DFT results

1. CH₂* dissociation to CH* and H* on the Al/Rh-terminated RhAl(110) surface at a preadsorbed Al(CH₃) coverage of 5.9 nm⁻², lateral cell area: 1.01 nm²: harmonic transition-state theory on rev-vdW-DF2 (remark: this method missed its lab check on clean surfaces' barriers; an adsorbed state may be short-lived; the surface itself rearranges; only an estimate, as no saddle converged) log10 of the backward rate constant in s⁻¹ (300 °C, per site at unit coverages) 5.0
2. cubic platinum dialuminide (Fm3̄m), vacancy-mediated antimony diffusion, Al sublattice, paired with V_Al, rich limits at the elemental references or the onset of spontaneous vacancy formation, other compounds not considered: optB86b-vdW on r2SCAN geometries (remark: the same calculation in r2SCAN missed its lab check; diffusion in real samples may be far faster) activation energy of diffusion with equilibrium vacancies (Pt-rich) 1.86 eV, activation energy of diffusion with equilibrium vacancies (Al-rich) 3.18 eV
3. hexagonal tungsten diselenide (P6₃/mmc), 2H, relaxed (pure) shear in the (0001)[21̄1̄0] system: r2SCAN+rVV10 (remark: not checked against measurements) engineering shear strain at the peak stress 7.0 %
4. 4H-SiC (P63mc), vanadium (V, which isn't a vacancy) on Si's site next to interstitial C, 4H polytype, charge +1, C3v symmetry, atom: the defect's C, with 1 C and 1 V as neighbours: r2SCAN meta-GGA (remark: the ground state's spin is unsure) single-atom (Einstein) wavenumber (stiffest axis, with all other atoms held) 1309 cm-1, single-atom (Einstein) wavenumber (middle axis, with all other atoms held) 429 cm-1, single-atom (Einstein) wavenumber (softest axis, with all other atoms held) 427 cm-1